Computed values

PbTeO3 (P41, #76)
functional: r²SCAN
E_f: -1.22 eV atom⁻¹

BaGeO3 (P-1, #2), gap: HSE06, wavelength: 589, thickness: 500
functional: an independent-particle absorption spectrum (r2SCAN+rVV10, shifted to HSE06's gap)
calculated offset of the absorption edge above E_g: 0.31 eV
index of refraction n for 589 nm light: 1.76
refractive-index anisotropy at 589 nm: 0.009
measured: BaGeO3 (hexagonal): refractive index = 1.678 (at 589 nm, least principal value)

TlLuS2 (R-3m, #166)
functional: r²SCAN
E_f: -1.68 eV atom⁻¹

Sr2Re3O12I (P-1, #2), no spin
functional: r²SCAN
mean atomic volume: 20.1 Å³/atom

2H-CuCrO2
functional: r2SCAN+U
DOS effective mass of electrons m_de: 1.50 m_0
smallest splitting between the lowest and next conduction bands near the conduction band minimum: 0.06 eV
smallest principal value of the conduction-band effective mass tensor: 0.83 m_0
heaviest principal electron mass: 0.99 m_0
vertical energy gap from the conduction band edge to the next band up: 0.38 eV
m*_DOS,h: 18.68 m_0

Li2CeBr6 (P-31m, #162)
functional: r2SCAN+rVV10
magnetic moment per atom: 0.00 μ_B/atom

AgAlGe (Ama2, #40)
functional: r²SCAN
mean atomic volume: 17.6 Å³/atom

RbBrF6 (R-3, #148)
functional: HSE
calculated smallest direct gap: 5.26 eV

Cs2K8U5O20 (I4/mmm, #139)
functional: r2SCAN+rVV10
static ε_r: 11.3

KNi2Ge2 (I4/mmm, #139)
functional: r²SCAN
magnetic moment per atom: 0.00 μ_B/atom

LiSrAlH6 (F-43m, #216)
functional: r2SCAN, of the electrons alone, at long wavelengths
refr. index: 1.894
birefringence: 0.000

CaInSnH (P3m1, #156)
functional: r2SCAN+rVV10, averaged at 300 K
average effective mass of holes: 0.16 m_0

BeAs (I-4m2)
functional: r²SCAN
magnetic moment per atom: 0.00 μ_B/atom

Ta2ReTc (Fm-3m, #225)
functional: r²SCAN
electrical resistivity of a square nanowire 8 nm wide at 300 K (r2SCAN): 24.1 uOhm cm

KNaLuF5 (C2221, #20)
functional: r2SCAN+rVV10
magnetic moment per atom: 0.00 μ_B/atom

LaSbSe (I4/mmm)
functional: r2SCAN+rVV10
magnetic moment per atom: 0.00 μ_B/atom